Computed values

According to DFT-HSE06, Cs3Ag3Bi2 (R-3m) has a computed least direct gap of 1.87 eV, a computed band gap with spin-orbit coupling of 1.35 eV and a computed least direct gap with spin-orbit coupling of 1.68 eV.
According to DFT-r2SCAN, cubic SrF2 (Fm-3m) has a computed least direct gap of 7.70 eV.